Computed values

At the r2SCAN+U level, FeIK2O6 (Fm-3m, #225) shows a ρ of 4.91 g cm⁻³ and an energy above the convex hull of competing phases of 48 meV per atom.
At the PBE+U level, La2MnO6Po (Fm-3m, #225) shows a ρ of 7.05 g cm⁻³ and an electronic DOS g(EF) of 0.59 per eV per atom.
At the r2SCAN+rVV10 level, B3Hf6Te4 (R-3m, #166) shows a ρ of 10.31 g cm⁻³, an energy above the convex hull of competing phases of 80 meV per atom, an E_coh per atom of 6.15 eV/atom and an electronic DOS g(EF) of 0.53 per eV per atom.
According to r2SCAN, HfNiZr (Pnma, #62) has a ρ of 9.73 g cm⁻³, an energy above the convex hull of competing phases of 34 meV per atom, an E_coh per atom of 5.87 eV/atom and an electronic DOS g(EF) of 0.70 per eV per atom.